Simulation summary

Within rev-vdW-DF2, the surface reaction HfF4(ads) + H(ads) → HfF3(ads) + HF(ads) on Si-terminated HfSi(210) (lattice parameters b < c < a) is found to have a Hf-F distance in the transition state (breaking bond) of 4.64 Å, a F-H distance in the transition state (forming bond) of 0.95 Å, a magnitude of the transition state's imaginary frequency (rigid slab) of 46 cm-1, a net Bader charge on the adsorbate in the transition state of -0.16 e and a zero-point correction to the forward barrier of 0.04 eV.